First-principles data

When YSbO₄ [I4₁/amd, #141] is calculated with r²SCAN, the softest optical mode frequency at q = 0 (negative if unstable) is 64.71 1/cm, the ε_∞ (isotropic average) is 3.653, the directionally averaged long-wavelength refractive index is 1.911 and the n_e − n_o is 0.146.
When Pb₄CdS₄Se [R3m, #160] is calculated with r2SCAN+rVV10 (remark: doubtful), the average electron effective mass is 0.18 m_0.
We ran EAM (force field) on Zr2CoNi [P21/m] (remark: doubtful: it relaxed to a cell whose proportions differ from the given one's by over 8%) and found that its polycrystalline shear modulus in the Voigt-Reuss-Hill approximation is 40.44 GPa, its Hill-averaged Young's modulus is 109.9 GPa, its Poisson's ratio from the Hill-averaged bulk and shear moduli is 0.358, its longitudinal sound velocity v_l (polycrystalline) is 4.854 km/s, its S-wave velocity of the polycrystalline material is 2.280 km/s and its Debye temperature (elastic) is 303.1 K.
When HfCr₂N [P4/nmm, #129] (using the HfV₂N cell parameters) is calculated with HSE06, the calculated energy gap is 0.00 eV.
When Ga₄P₂BiSb [P4̄m2, #115] is calculated with PBEsol, the atomic volume is 24.7 A^3/atom.
When BaAu₂B₂ [I4/mmm, #139] is calculated with MS2, the density of states within about 0.2 eV of the Fermi energy is 0.331 states/eV per atom.
When Li₃AgSn₂O₆ [P2₁, #4] is calculated with SevenNet-0 (machine-learned potential), the atomic volume is 14.1 A^3/atom.
We ran optB88-vdW on NiCoS₂ [P4̄m2, #115] (uniaxial strain ε = +0.5% along [100]) and found that its magnetic moment per atom is 0.00 Bohr magnetons per atom.